Simulation summary

| Formula | Symmetry | Case | Method | Result |
|---|---|---|---|---|
| monoclinic CuBiTe | C2/c, No. 15 | - | r²SCAN+SOC | DOS within ~0.4 eV of E$_F$ 0.270 states/eV per atom |
| rhombohedral V$_9$Cr$_4$ | R-3m, No. 166 | on the lattice of V9W4 | GGA-PBEsol | calculated energy gap 0.00 eV |
| monoclinic Se$_2$S | P2$_1$, No. 4 | at 2 GPa | GLLB-SC | hole conductivity effective mass (directional harmonic mean) 0.886 m_e |
| tetragonal Cs$_2$ScBr$_5$ | P4/mmm, No. 123 | - | MS0 | atomic volume 41.8 Å³/atom |